InTe, film, in (001) orientation,, approximately 9 Å thick, with Cd on the outermost In sites by RPBE → workfunction 4.19 eV
In$_2$CS (space group P3m1), neutral S on the In site (4-fold site), calculated in a cell of 36 atoms by PBEsol → total spin magnetic moment of the cell 0.995 Bohr magnetons, maximum atom-resolved spin moment 0.114 Bohr magnetons
YScInN$_3$, film, in (010) orientation,, roughly 7 angstroms thick, using the ordered phase's crystallographic axes, outermost yttrium atoms replaced by aluminum by PBE → CBM depth below vacuum 3.91 eV
wurtzite BeO (space group P63mc), (10-10) surface, 18.7 Å film by PW91 → IP 7.14 eV
Nb$_2$SC (space group Imm2), (010) surface, 6.4 Å thin film by BLYP → density of states within about 0.2 eV of the Fermi energy 0.408 states/eV per atom
Ta$_2$WMo$_2$ (space group C2/m), (100) surface, 19.4 Å thin film by AM05 (remark: doubtful: it includes the strain energy of another functional's geometry) → surface energy γ 3.39 J m-2
ZrSnS$_4$ (space group P2/m), substitutional As on the S site (next to 1 Sn and 2 Zr), on 1 of 16 sublattice sites by PBE+D3(BJ) → energy of substitution 2.31 eV
MoNbS$_2$Se$_2$ (space group P$\bar{6}$m2) by PBE+D3(BJ) → density of states within about 0.4 eV of the Fermi energy 0.398 states/eV per atom
GaAl$_6$PAs$_6$ (space group P1), neutral P on the As site (site 6 of 6), 28-atom host supercell, chemical potentials taken from the elemental phases by SevenNet-0 (machine-learned potential) → formation enthalpy -0.25 eV
HfTiO$_4$ (space group I4$_1$md), (110) surface, 4.7 Å thin film by PBEsol → average nearest-neighbour interatomic distance 1.854 Å, slab thickness between the outermost nuclei 4.177 Å, separation of the closest pair of atoms 1.813 Å
GaAlAs2 (space group P3m1), (11-20) surface, 10.0 Å film by r²SCAN → CBM depth below vacuum 3.88 eV
Pt, (110) surface, 12.6 Å thin film by revPBE+SOC → workfunction 5.04 eV [measured: work function = 5.5 eV (single crystal, (110) face)]